DFT results

## ordered MgTe₀.₅S₀.₅ [R3m]
r²SCAN+rVV10 with independent particles and HSE06's gap, at long wavelengths results
long-wavelength birefringence in the independent-particle approximation: 0.013
long-wavelength refractive index (IPA): 2.16

## Sr₂Hg₂Nb₃O₁₀ [I4/mmm]
r²SCAN+rVV10 results
633 nm reflectivity contrast between light polarizations: 12 points

## SrGa₂O₄ [Pnma], (110) surface
r2SCAN meta-GGA results
surface formation energy: 1.2 J/m2

## colquiriite-type LiSrAlF₆
r2SCAN meta-GGA results
crystallographic density D_x: 3.43 g/cc
energy above the convex hull of competing phases: -2 meV/atom
cohesive energy of the solid: 5.23 eV per atom
experiment: density 3.45 g/cm³ (trigonal, 300 K)